CdMgO$_{2}$ (R3m), Li incorporated on the Cd sublattice (Li$_{\mathrm{Cd}}$), in the growth environment that most promotes this defect by r2SCAN with HSE06 band edges (remark: further charges may be stable) -> defect formation energy at the valence band maximum (q = +1) 1.27 eV, defect formation energy at the valence band maximum (q = 0) 1.10 eV, defect formation energy at the valence band maximum (q = -1) 2.08 eV
(1 0 $\bar{4}$) Sn$_{3}$In$_{4}$O$_{12}$ surface (P1), terminated by 3 O, with O beneath, from the bulk band edges by r²SCAN -> ionisation energy 7.3 eV